{"compound": "4H-CSi", "system": "sulfur-vacancy pair (S_C–V_Si), 4H polytype, charge -1, spin 1/2, on the hexagonal site of C and the quasi-cubic site of Si, about C1 symmetry, nucleus: C with 4 Si at 1.88 to 1.90 Å, 2.9 Å from the atom with the most spin", "method": "r2SCAN on HSE06 geometries", "spin-up minus spin-down electron count in the atom's Voronoi cell [electrons]": 0.040}
{"compound": "monoclinic HfO2", "system": "fluorine-magnesium pair (F_O–Mg_Hf), charge 0, spin 1/2, on the O site with 3 Hf at a mean 2.08 Å, about C1 symmetry, nucleus: Hf with 7 O at 2.04 to 2.23 Å, 2.23 Å from the atom with the most spin", "method": "r2SCAN on HSE06 geometries", "remark": "this charge is never the stable one", "spin-up minus spin-down electron count in the atom's Voronoi cell [electrons]": -0.012}
{"compound": "c-Si", "system": "substitutional sulfur impurity, charge +1, spin 1/2, about Td symmetry, nucleus: Si with 4 Si at 2.35 to 2.36 Å, 4.5 Å from the atom with the most spin, mean of 6 alike", "method": "DD-PBE0 on HSE06 geometries", "spin-up minus spin-down electron count in the atom's Voronoi cell [electrons]": 0.000}
{"compound": "monoclinic ZrO2", "space_group": "P21/c", "system": "F on O's site next to Y on Zr's site, charge -1, spin 1/2, on the O site with 3 Zr at a mean 2.09 Å, about C1 symmetry, nucleus: Zr with 6 O at 2.09 to 2.30 Å and 1 F at 2.18 Å, with the most spin", "method": "DD-PBE0 on HSE06 geometries", "spin-up minus spin-down electron count in the atom's Voronoi cell [electrons]": 0.324}
{"compound": "zircon-type HfO4Si", "system": "aluminum-phosphorus pair (Al_Si–P_Si), charge +1, spin 1/2, about Cs symmetry, nucleus: Hf with 8 O at 2.06 to 2.29 Å, 2.2 Å from the atom with the most spin", "method": "r2SCAN on HSE06 geometries", "spin-up minus spin-down electron count in the atom's Voronoi cell [electrons]": -0.010}
{"compound": "3C-GaP", "system": "substitutional tungsten on the gallium site, charge +1, spin 1, about Td symmetry, nucleus: Ga with 4 P at 2.35 to 2.40 Å, 3.89 Å from the atom with the most spin, mean of 12 alike", "method": "DD-PBE0 on HSE06 geometries", "spin-up minus spin-down electron count in the atom's Voronoi cell [electrons]": 0.025}
{"compound": "HfO4Zr", "space_group": "Pc", "system": "magnesium-tantalum pair (Mg_Hf–Ta_Hf), polar orthorhombic phase, Hf and Zr in alternate (001) planes, charge -2, spin 1/2, about C1 symmetry, nucleus: Zr with 7 O at 2.04 to 2.27 Å, 3.41 Å from the atom with the most spin", "method": "r2SCAN on HSE06 geometries", "spin-up minus spin-down electron count in the atom's Voronoi cell [electrons]": 0.018}
{"compound": "α-quartz O2Si", "system": "hafnium-sulfur pair (Hf_Si–S_O), charge +3, spin 1/2, about C1 symmetry, nucleus: Si with 3 O at 1.59 Å and 1 S at 2.34 Å, 2.34 Å from the atom with the most spin", "method": "DD-PBE0 on HSE06 geometries", "spin-up minus spin-down electron count in the atom's Voronoi cell [electrons]": -0.002}
{"compound": "cubic O3Y2", "space_group": "Ia-3", "system": "substitutional iron on the yttrium site, charge -2, spin 3/2, on the Y site with 6 O at a mean 2.28 Å, about C1 symmetry, nucleus: Fe with 3 O at 1.96 to 2.14 Å, part of the defect and with the most spin", "method": "DFT-HSE06", "spin-up minus spin-down electron count in the atom's Voronoi cell [electrons]": 3.229, "atomic s spin population ρ_s (PAW sphere) [electrons]": -0.001, "p-orbital spin population in the atom's PAW sphere [electrons]": 0.007, "integrated d spin density inside the atomic PAW sphere [electrons]": 3.299}
{"compound": "zinc-blende InP", "space_group": "F-43m", "system": "Si on In's site next to a vacancy of In, charge -1, spin 1/2, about C1 symmetry, nucleus: P with 4 In at 2.56 to 2.60 Å, 4.05 Å from the atom with the most spin", "method": "r2SCAN on HSE06 geometries", "spin-up minus spin-down electron count in the atom's Voronoi cell [electrons]": 0.043}
{"compound": "alpha-Al2O3", "space_group": "R-3c", "system": "Mg on Al's site next to Zr on Al's site, charge -1, spin 1/2, about C1 symmetry, nucleus: Zr with 6 O at 1.97 to 2.21 Å, part of the defect and with the most spin", "method": "PBEsol on HSE06 geometries", "spin-up minus spin-down electron count in the atom's Voronoi cell [electrons]": 0.662}
{"compound": "zinc-blende AsGa", "system": "substitutional gold on the gallium site, charge 0, spin 1, about C3v symmetry, nucleus: Au with 4 As at 2.47 to 2.53 Å, part of the defect and with the most spin", "method": "DFT-HSE06", "remark": "the ground state is unsure; sensitive to the k-mesh", "spin-up minus spin-down electron count in the atom's Voronoi cell [electrons]": 0.331, "atomic s spin population ρ_s (PAW sphere) [electrons]": -0.008, "p-orbital spin population in the atom's PAW sphere [electrons]": 0.078, "integrated d spin density inside the atomic PAW sphere [electrons]": 0.190}
{"compound": "diamond-cubic Ge", "space_group": "Fd-3m", "system": "Au on Ge's site, at the measured lattice, charge -2, spin 1/2, about Cs symmetry, nucleus: Ge with 4 Ge at 2.45 to 2.46 Å, 6.03 Å from the atom with the most spin, mean of 2 alike", "method": "r2SCAN on HSE06 geometries", "remark": "sensitive to the k-mesh", "spin-up minus spin-down electron count in the atom's Voronoi cell [electrons]": 0.036}
{"compound": "alpha-quartz GeO2", "system": "aluminum-silicon pair (Al_Ge–Si_Ge), charge +1, spin 1, about C1 symmetry, nucleus: Si with 4 O at 1.60 to 1.70 Å, part of the defect, 4.53 Å from the atom with the most spin", "method": "DD-PBE0 on HSE06 geometries", "spin-up minus spin-down electron count in the atom's Voronoi cell [electrons]": -0.014}